{"compound": "FeRh9Ir2", "space_group": "P4/mmm", "method": "r2SCAN", "mean Bader charge on iron atoms [e]": 0.76, "mean Bader charge on rhodium atoms [e]": -0.05, "mean Bader charge on iridium atoms [e]": -0.16}
{"compound": "Co3RhAl4", "space_group": "P4/mmm", "method": "r2SCAN", "mean Bader charge on cobalt atoms [e]": -1.98, "mean Bader charge on rhodium atoms [e]": -2.14, "mean Bader charge on aluminum atoms [e]": 2.02}
{"compound": "Li5Sr2Ag5", "space_group": "Pmmm", "method": "r2SCAN", "mean Bader charge on lithium atoms [e]": 0.85, "mean Bader charge on strontium atoms [e]": 1.28, "mean Bader charge on silver atoms [e]": -1.36}
{"compound": "KLaSiO4", "space_group": "Pnma", "method": "r2SCAN", "mean Bader charge on potassium atoms [e]": 0.83, "mean Bader charge on lanthanum atoms [e]": 2.24, "mean Bader charge on silicon atoms [e]": 3.29, "mean Bader charge on oxygen atoms [e]": -1.59}
{"compound": "Cs2LiAlBr6", "space_group": "Fm-3m", "method": "r2SCAN+rVV10", "mean Bader charge on cesium atoms [e]": 0.85, "mean Bader charge on lithium atoms [e]": 0.92, "mean Bader charge on aluminum atoms [e]": 2.36, "mean Bader charge on bromine atoms [e]": -0.83}
{"compound": "CsAgPdF6", "space_group": "P312", "method": "r2SCAN", "mean Bader charge on cesium atoms [e]": 0.96, "mean Bader charge on silver atoms [e]": 0.84, "mean Bader charge on palladium atoms [e]": 1.87, "mean Bader charge on fluorine atoms [e]": -0.61}
{"compound": "Cr2HfS4", "space_group": "C2/m", "method": "r2SCAN", "mean Bader charge on chromium atoms [e]": 1.29, "mean Bader charge on hafnium atoms [e]": 2.00, "mean Bader charge on sulfur atoms [e]": -1.15}
{"compound": "SbP4O12", "space_group": "P21", "method": "r2SCAN", "mean Bader charge on antimony atoms [e]": 2.63, "mean Bader charge on phosphorus atoms [e]": 3.87, "mean Bader charge on oxygen atoms [e]": -1.51}
{"compound": "Gd3Ni5Al19", "space_group": "Cmcm", "method": "r2SCAN", "mean Bader charge on gadolinium atoms [e]": 1.26, "mean Bader charge on nickel atoms [e]": -3.75, "mean Bader charge on aluminum atoms [e]": 0.79}
{"compound": "La8Co2Pt3", "space_group": "C2/m", "method": "r2SCAN", "mean Bader charge on lanthanum atoms [e]": 1.05, "mean Bader charge on cobalt atoms [e]": -1.56, "mean Bader charge on platinum atoms [e]": -1.75}
{"compound": "Ti6BBi2", "space_group": "P-62m", "method": "r2SCAN", "mean Bader charge on titanium atoms [e]": 0.92, "mean Bader charge on boron atoms [e]": -2.26, "mean Bader charge on bismuth atoms [e]": -1.62}
{"compound": "Sc4Ni3Ga16", "space_group": "P4/mmm", "method": "r2SCAN", "mean Bader charge on scandium atoms [e]": 1.45, "mean Bader charge on nickel atoms [e]": -0.57, "mean Bader charge on gallium atoms [e]": -0.26}
{"compound": "Nb2MnRu3", "space_group": "P63/mmc", "method": "r2SCAN", "mean Bader charge on niobium atoms [e]": 1.09, "mean Bader charge on manganese atoms [e]": 0.38, "mean Bader charge on ruthenium atoms [e]": -0.85}
{"compound": "Ca3Pd2Ge7", "space_group": "Cmmm", "method": "r2SCAN", "mean Bader charge on calcium atoms [e]": 1.39, "mean Bader charge on palladium atoms [e]": -0.85, "mean Bader charge on germanium atoms [e]": -0.35}
{"compound": "PdTe2", "space_group": "Pnma", "method": "r2SCAN+rVV10", "mean Bader charge on palladium atoms [e]": -0.17, "mean Bader charge on tellurium atoms [e]": 0.09}
{"compound": "Sr4Rh3Zn", "space_group": "Pmm2", "method": "r2SCAN", "mean Bader charge on strontium atoms [e]": 1.26, "mean Bader charge on rhodium atoms [e]": -1.43, "mean Bader charge on zinc atoms [e]": -0.72}
{"compound": "Sr4OF6", "space_group": "P42/nmc", "method": "r2SCAN", "mean Bader charge on strontium atoms [e]": 1.68, "mean Bader charge on oxygen atoms [e]": -1.52, "mean Bader charge on fluorine atoms [e]": -0.86}
{"compound": "SrMg5Zn3", "space_group": "Cmcm", "method": "r2SCAN", "mean Bader charge on strontium atoms [e]": 1.41, "mean Bader charge on magnesium atoms [e]": 1.30, "mean Bader charge on zinc atoms [e]": -2.64}
{"compound": "PbCd2MnCl8", "space_group": "P2/m", "method": "r2SCAN+U+rVV10", "mean Bader charge on lead atoms [e]": 1.35, "mean Bader charge on cadmium atoms [e]": 1.25, "mean Bader charge on manganese atoms [e]": 1.47, "mean Bader charge on chlorine atoms [e]": -0.66}
{"compound": "C7H7NS4W", "space_group": "P-1", "method": "r2SCAN+rVV10", "mean Bader charge on nitrogen atoms [e]": -1.37, "mean Bader charge on hydrogen atoms [e]": 0.09, "mean Bader charge on tungsten atoms [e]": 1.91, "mean Bader charge on carbon atoms [e]": 0.12, "mean Bader charge on sulfur atoms [e]": -0.50}
{"compound": "CsNi(SeO4)2", "space_group": "R-3", "method": "r2SCAN+U", "mean Bader charge on cesium atoms [e]": 0.92, "mean Bader charge on nickel atoms [e]": 1.59, "mean Bader charge on selenium atoms [e]": 2.95, "mean Bader charge on oxygen atoms [e]": -1.05}
{"compound": "NH4NiPO4·6H2O", "space_group": "Pmn21", "method": "r2SCAN+U+rVV10", "mean Bader charge on nitrogen atoms [e]": -1.20, "mean Bader charge on hydrogen atoms [e]": 0.61, "mean Bader charge on nickel atoms [e]": 1.43, "mean Bader charge on phosphorus atoms [e]": 3.86, "mean Bader charge on oxygen atoms [e]": -1.39}
{"compound": "LaRuCuGa2", "space_group": "P4/nmm", "method": "r2SCAN", "mean Bader charge on lanthanum atoms [e]": 1.52, "mean Bader charge on ruthenium atoms [e]": -0.81, "mean Bader charge on copper atoms [e]": -0.57, "mean Bader charge on gallium atoms [e]": -0.07}
{"compound": "GeOSe", "space_group": "C2", "method": "r2SCAN+rVV10", "mean Bader charge on germanium atoms [e]": 1.78, "mean Bader charge on oxygen atoms [e]": -1.25, "mean Bader charge on selenium atoms [e]": -0.53}